DFT results

As2 La2 O2 Pd1 Zn1 (space group #115), under biaxial strain of +2.4% in the (110) plane by MACE-MPA-0 (machine-learned potential) (remark: without LO-TO splitting) → highest zone-center phonon 414 cm⁻¹
titanium vanadium silicide (Ti₂VSi₃) (space group #38), 12 GPa by PBEsol+DMFT → largest lasting moment of a d shell in the paramagnet 0.294 μB, largest instantaneous moment of a d shell 1.869 μB, mass enhancement of the quasiparticles 1.216
CoCu7 (space group Fmmm) by r²SCAN → formation energy 0.06 eV per atom
Mg2 S1 Se3 Zn2 (space group #156), +2% strain along [11-20], no Poisson relaxation by LDA → calculated smallest direct gap 1.280 eV
Se8 Te3 W1 (space group #166), 2 GPa by r²SCAN+SOC → density of states within about 0.4 eV of the Fermi level 0.356 states/eV per atom
zirconium(IV) telluride (ZrTe₂) (space group #166) by r²SCAN+D3(BJ) → density 6.111 g/cm³, mean distance to the nearest neighbour 2.902 Å, lattice constant a 3.983 Å, lattice constant c 41.11 Å, mean distance from the Te site to its 3 nearest neighbours 2.903 Å; vs measured: ZrTe2 (P-3m1): density 6.38 g/cm³
Zr-Ta-Ru compound ZrTa₂Ru (space group #99) by r²SCAN+SOC → calculated band gap 0.00 eV
HgAg2SiS4 (space group I-42m) by GGA-PBEsol → shear modulus (Hill average) 17.95 GPa, Young's modulus (Hill average) 49.50 GPa, elastic constant C11 83.21 GPa, elastic constant C12 60.53 GPa, elastic constant C13 60.51 GPa